First-principles data

[DFT-r2SCAN] Mg1 Sc8 Zr2 (C2/m, No. 12) (remark: metallic, and in good metals electrons carry most of the heat): bulk over shear modulus = 2.04, longitudinal sound speed = 5.21 km/s, transverse sound speed = 2.83 km/s, mean sound speed = 3.16 km/s, Debye temperature = 324 K, minimum lattice thermal conductivity = 0.72 W/(m K)